DFT results

GGA-PBEsol predicts that FeNiPd3Au [#47] (1 + 1 superlattice) has a density of states within about 0.4 eV of the Fermi energy of 0.918 states/eV per atom, a spin polarization near the Fermi level of -47.99 % and a maximum atom-resolved spin moment of 3.170 μ_B. LDA gives PbTlSeBr [R3m] (remark: doubtful: it includes the strain energy of another functional's geometry) a formation energy of -0.78 eV/atom. LDA gives Cr2P [#225] (remark: doubtful) a MAE per atom (> 0 for easy axis) of 0.000 meV per atom, a MAE density (easy axis if positive) of 0.000 MJ/m³ and an element-resolved orbital moment for the most magnetic element of 0.002 μ_B. HSE gives Cu2Zn2Ge [#164] a density of states within about 0.4 eV of the Fermi energy of 0.204 states/eV per atom. GGA-PBEsol predicts that Nb2CoIrSi2 [#115] (1 + 1 superlattice) has a θD from the mean sound velocity of 448.4 K. SevenNet-l3i5 (machine-learned potential) predicts that Mo2RhCo [P4/mmm] has a formation energy of -0.04 eV/atom. GGA-PBEsol gives HfNbPt2Ge2 [Pmn21] a formation energy of -0.78 eV/atom. rVV10 gives 1T-HfTe2 [#164] an elastic constant C33 of 41.04 GPa, an elastic constant C44 of 14.15 GPa and a Poisson's ratio (Hill) of 0.226. r²SCAN predicts that TaCoIr [#51] (2 + 2 superlattice) has a mass density of 17.12 g/cm^3, a mean distance to the closest neighbouring atom of 2.591 Å, an a-axis lattice constant of 11.82 Å, a unit-cell parameter b of 3.759 Å, a unit cell dimension c of 7.545 Å and an average distance d_avg from Ir to the 12 nearest atoms of 2.732 Å. r²SCAN predicts that Cu3Si [#59] has a mass density of 7.788 g/cm^3, a mean distance to the closest neighbouring atom of 2.507 Å, an a-axis lattice constant of 4.085 Å, a unit-cell parameter b of 5.144 Å, a unit cell dimension c of 4.438 Å and an average distance d_avg from Si to the 12 nearest atoms of 2.541 Å. r²SCAN+D3(BJ) gives a nanosheet of SnAsSe3 an a-axis lattice constant of 3.840 Å, a mean distance to the closest neighbouring atom of 2.699 Å and a height difference Δz between the highest and lowest atoms of 6.625 Å. WC gives β′-NbRu a density of states within about 0.4 eV of the Fermi energy of 1.112 states/eV per atom.